compound  symmetry  method  calculated electronic band gap [eV]
ReMnSbO7  P-3, No. 147  r²SCAN+U+rVV10  2.20
Ge7Se12F4  P-4, No. 81  HSE06  2.67
NaCuSnTe2  Pnma  r²SCAN+rVV10  0.72
yttrium iridium sulfide Y3IrS6  Ia-3, No. 206  HSE06  1.63
Au2MgGeS4  I-42m, No. 121  HSE06  0.92
GdGe39SbSe32S7  P1, No. 1  HSE06  1.56
GaSbO3  R-3, No. 148  HSE06  4.07
W7Ca8TeO32  P-4, No. 81  HSE06  5.12